Computed values

harmonic transition-state theory on RPBE//rev-vdW-DF2 run on the reaction CH3C(CH2)C(CH3)CH2O* + O* → CH3C(CH2)C(CH3)CHO* + OH* on Ru(10-15) finished: log10 of the forward rate constant in site⁻¹ s⁻¹ at 200 °C and unit coverages = -8.6, log10 of the forward rate constant in site⁻¹ s⁻¹ at 300 °C and unit coverages = -4.9, log10 of the forward rate constant in site⁻¹ s⁻¹ at 400 °C and unit coverages = -2.3, lg(k_rev/s⁻¹) at 300 °C, site-normalised, unit coverages = -8.7
harmonic transition-state theory on r2SCAN+rVV10//rev-vdW-DF2 run on loss of one H atom from adsorbed CHCCHCHCC to the Mo(111) surface, leaving CCCHCHCC* and H* (remark: the same calculation in rev-vdW-DF2 missed its lab check on barriers) finished: log10 k_f(200 °C) in s⁻¹ = 8.5, log10 k_f(300 °C) in s⁻¹ = 9.4, log10 k_f(400 °C) in s⁻¹ = 10.0, lg(k_rev/s⁻¹) at 300 °C, site-normalised, unit coverages = 5.8